First-principles data

1. reaction RhCp(CO)2* → Rh(cyclo[CCHCHCHCH])(CO)2* + H* on Al/Rh-terminated RhAl(110): harmonic transition-state theory on r2SCAN+rVV10//rev-vdW-DF2 (remark: the same calculation in rev-vdW-DF2 missed its lab check on barriers; an adsorbate's ring lies on the surface, and has nearly left its metal) lg(k_rev/s⁻¹) at 300 °C, site-normalised, unit coverages 4.3
2. amorphous InZnO_x (In/Zn = 1/2), Zn atom (bonded to 4 O at 1.87 to 2.23 Å), melt-quench model no. 7, without defects: r2SCAN with semicore states (remark: such values missed their lab check; a learned potential made the glass; the sign means little, as η is near 1) ⁶⁷Zn NMR quadrupolar coupling parameter C_Q -31.8 MHz
3. clean NiO(100) surface, reaction Ni* + 2 HCl(g) + CO(g) → Ni vacancy holding 2 H + NiCl2(CO)(g) at a top Ni atom (originally bonded to 5 O), 1.38 nm² supercell: ωB97M-V//r2SCAN+rVV10 (remark: not checked against measurements; another spin state is close in energy) overall reaction energy per atom removed 0.44 eV
4. α-cristobalite SiO2(101) with a single-silanol density of 4.9 nm⁻², reaction Zr-O-H* + TiCl4 → Zr-O-TiCl3* + HCl (next cycle's ligand exchange; following O-H* + ZrCl4 → O-ZrCl3* + HCl and then O-ZrCl3* + H2O → O-ZrCl2(OH)* + HCl and then O-ZrCl2(OH)* + H2O → O-ZrCl(OH)2* + HCl and then O-ZrCl(OH)2* + H2O → O-Zr(OH)3* + HCl; the grafted Zr is bonded to one O and one OH of the surface), cell area 1.63 nm²: r2SCAN+rVV10 (remark: this method missed its lab check on barriers; other bonds change too) barrier height ΔE‡ referenced to the adsorbed reactant state 1.12 eV, transition-state energy relative to the separated reactants -0.40 eV, ΔE‡_rev (adsorbed products → TS) 0.19 eV, overall Ea (max. rise from any state to a later state, incl. desorption) 1.22 eV
5. F at the Cu(111)/α-quartz SiO2(0001) coincidence interface with O-terminated SiO2, Cu-site substitutional solute 0.2 Å off the interface plane, 1 solute per 0.66 nm², 4:1 surface-cell ratio, 0° in-plane rotation, SiO2 under 2.8% and 2.8% strain: r2SCAN meta-GGA (remark: not checked against measurements; an idealized interface, with no sites tried inside the SiO2; the solute relaxes over 1 Å off that site) impurity segregation energy with respect to the substitutional position in bulk Cu (negative = attractive) -1.87 eV
6. first intermediate in the aqueous cleavage of the Si-Si bond of Si(OH)F-Si on an edge of a ten-atom cage cut from silicon and capped with H, as on a (100) face (a cluster model of silicon) by HF with H3O⁺, 3 further explicit waters, etchant at 1 mol/L, its parts already together, associative path; at this point: adduct: ωB97M-V/SMD//B3LYP-D4 Wiberg bond index of the Si–Si bond to the leaving group 0.93, net atomic charge of the silicon centre from intrinsic atomic orbitals 1.14 e, net atomic charge of the leaving Si from IAO population analysis 0.00 e
7. Cl-covered Pd(111) at a coverage of 1.3 Cl atoms/nm², starting from the clean surface, 0.79 nm² supercell: r2SCAN+rVV10 (remark: from a provisional projection; its electronic state is in doubt; r2SCAN+rVV10's magnetism here may be an artefact) average per-bond ICOHP of a 3-fold palladium-coordinated chlorine adatom at an fcc site (Cl–Pd bonds) -1.62 eV, average Cl-Pd bond order (ICOBI) for added Cl at an fcc hollow site bonded to 3 Pd 0.24
8. SiH2Cl2 adsorbed on Si-terminated tetragonal WSi2(112) precovered with 18.5 W per nm², 1.24 nm² cell: rev-vdW-DF2 (remark: this method missed its lab check on clean surfaces; the surface itself rearranges; an adsorbed state may be short-lived; it may split as it lands; the layer is metastable) surface binding energy of the adsorbate, Eb (negative if bound) -3.84 eV
9. HfZrO4 (hafnium zirconium oxide) (Pc, monoclinic), Cr-on-Hf substitution, polar orthorhombic phase, Hf and Zr in alternate (001) planes, charge 0, spin 1, about C1 symmetry, nucleus: Zr with 7 O at 2.04 to 2.33 Å, 3.34 Å from the atom with the most spin: r2SCAN on HSE06 geometries (remark: not checked against measurements) ⁹¹Zr nuclear quadrupole coupling constant (NQCC) 21.8 MHz
10. ferroelectric o-phase (Pca21) Hf0.5Zr0.5O2 (001) layer between two grounded Ta-terminated TaN (111) contacts, single-domain ordered alloy with 8 cation layers, abrupt contacts to rock-salt TaN strained to the film's lattice, zero of polarization at cubic fluorite, polarized away from the top contact, where 1/2 O is added per outermost cation: PBEsol on r2SCAN+rVV10 geometries (remark: not checked against measurements; an electrode reconstructed) electric field in the film perpendicular to the interfaces (positive in the polarisation direction) 5.6 MV/cm
11. CdTe (cadmium telluride) (F-43m, cubic), fully relaxed (110)[001] shear deformation: r2SCAN meta-GGA (remark: past the peak, where the crystal may have given way) strain energy at 25.8% shear strain 167.3 meV atom⁻¹
12. redox couple [GeF2(OH)2(H2O)2] + 2 e⁻ ⇌ [GeOF2]²⁻ + 3 H2O (aq): ωB97M-V/SMD//B3LYP-D4 with 12 explicit outer waters plus a DLPNO-CCSD(T) correction found without them (remark: the method's mean absolute error on like measurements is 0.08 V) standard reduction potential vs. SHE -0.62 V
13. reaction HfCp2Cl2* + SiCl3* → HfCp2Cl* + SiCl4* on Si-terminated HfSi(210) (axes b < c < a): r2SCAN+rVV10//rev-vdW-DF2 (remark: this method puts whole depositions too far uphill) reaction energy with each species adsorbed separately 2.25 eV
14. amorphous ZrO2 on amorphous Al2O3, O atom (bonded to 3 Zr at 2.04 to 2.23 Å; 2.0 Å from the defect's centre; 1.0 Å into the amorphous ZrO2 from the interface) at an O vacancy (charge +2; 1.8 Å into the amorphous ZrO2 from the interface) in a stack: r2SCAN ΔSCF on HSE06 geometries (remark: atoms' shifts narrowly missed their lab check; one small model of the interface; includes a wider rearrangement of the stack) O 1s BE shift (reference: mean peak position inside the amorphous ZrO2, defect absent) 0.68 eV
15. amorphous multicomponent oxide with In, Ga and Zn cations in a mole ratio of 3:2:1, O atom (neighbours Ga at 1.90 Å (which has 5 O), In at 2.10 Å (6 O), In at 2.15 Å (6 O)), sample 3, generated by quenching, no defect introduced, smeared by 1 eV, energy axis anchored to the peak position measured for ZnO: r2SCAN with a full core hole (remark: such values missed their lab check; a learned potential made the glass) O K-edge XANES onset energy at σ = 0.25 Mb 531.53 eV, intensity-weighted mean energy of the O K-edge absorption (528–548 eV) 538.44 eV, O K-edge XAS peak position (1st of 3 peaks) 533.3 eV, energy of the 2nd of 3 peaks in the O K-edge XANES 538.3 eV, photon energy at the 3rd of 3 O K-edge absorption maxima 545.0 eV
16. VAl3 (I4/mmm), D022 structure, in tension along [001], other stresses relaxed: r2SCAN meta-GGA (remark: run without spin, though a magnetic state lies lower at the highest stress; past the first instability in r2SCAN) smallest Christoffel matrix eigenvalue ρv² over all directions at 17.5% tensile strain -1.4 GPa, smallest Christoffel matrix eigenvalue ρv² over all directions at 20% tensile strain -179.5 GPa
17. dissociation of adsorbed SiH4 into SiH3* and H* on Si-terminated Mo3Si(110) bearing 3.0 CO per nm², supercell area of 1.35 nm²: RPBE//rev-vdW-DF2 activation energy from the adsorbed reactant 0.24 eV, ETS − E(separately adsorbed products) 0.05 eV, Ea,app (from the gas-phase reactant) -0.58 eV, TS energy shift, covered minus clean surface, gas-referenced 0.06 eV
18. α-Al2O3 (R-3c, rhombohedral), Ga-on-Al substitution neighboring a F-on-O substitution, charge 0, spin 1/2, about C1 symmetry, nucleus: Ga with 5 O at 1.93 to 2.25 Å, part of the defect and with the most spin: HSE06 hybrid DFT (remark: this charge is never the stable one; the isotropic part lacks core polarization) gallium-69 contact hyperfine constant 7470 MHz, b(⁶⁹Ga) (axial hf term, A∥ = a + 2b) 54.3 MHz
19. the reaction Al(CH3CH(CH2)CH3)F2* → AlF2* + CH3CH(CH2)CH3* on Al-terminated D023-ZrAl3(110): rev-vdW-DF2 (remark: this method missed its lab check) activation energy from the adsorbed reactant 0.57 eV, Ea,app (from the gas-phase reactant) -1.59 eV
20. reaction Cu(P(CH3)3)(acac)* → Cu(P(CH3)3)* + acac* on Al/Cu-terminated θ-CuAl2(101), acac: acetylacetonate: harmonic transition-state theory on rev-vdW-DF2 (remark: this method missed its lab check on barriers; no saddle, as the path falls straight to the products) log₁₀ of the forward rate constant kf (s⁻¹) at 200 °C 11.8, log₁₀ of the forward rate constant kf (s⁻¹) at 300 °C 11.8, log₁₀ of the forward rate constant kf (s⁻¹) at 400 °C 11.8, lg(k_rev/s⁻¹) at 300 °C, site-normalised, unit coverages 2.0, log10 of the fraction of gas-phase collisions with the surface that lead to reaction at 300 °C 0.0
21. F–Si(100)(2×1) with one Si–F bond per dimer atom, surface F atom (bonded to Si, and to Ta of the adsorbate; 0.1 Å above the adsorbate-free surface's top heavy atom) beside intact adsorbed TaCl5, areal coverage of 0.85 per square nanometer: r2SCAN ΔSCF on r2SCAN+rVV10 geometries (remark: its lab check passed, but had no case like this) F 1s BE (vs. E_vac of the adsorbate-free surface, one-point calibration to experiment) 692.68 eV
22. Σ7(321)[-111] symmetric tilt GB of CsCl-type RuAl with Cu replacing Al, 3.0 at/nm² of solute: r2SCAN + Landauer transport (remark: this method missed its lab check on pure metals' clean boundaries; may not be converged) change in specific resistance relative to the clean grain boundary -0.060 fΩ m², AR 1.06 fΩ m², average electron reflection coefficient 59.3 %, Landauer–Büttiker conductance per unit area 0.5575 ×10¹⁵ S/m²
23. 4H-SiC (P6_3mc, hexagonal), Mg-on-Si substitution neighboring a Be-on-Si substitution, both defect sites at hexagonal (h) Si positions, net magnetization 2 μB in charge state 0 and 1 μB in charge state -1, with charge state -1 in a metastable structure: HISS (remark: the spin is unsure) configuration coordinate displacement ΔQ for the 0/-1 transition 0.85 amu^½ Å, max. atomic displacement, 0/-1 0.08 angstrom
24. single He atom inserted into amorphous TaN, in one cell, at the highest saddle of the easiest endless path, with nearby atoms Ta 1.91, N 2.08, Ta 2.27 Å away, without zero-point energy: r2SCAN meta-GGA (remark: not checked against measurements; one hop may have a higher saddle; an unconverged hop may be higher; for H in metallic glasses such barriers are mostly above the measured ones; a learned potential made the glass) activation energy of permeability per atom relative to He gas 3.57 eV, diffusion activation energy 2.90 eV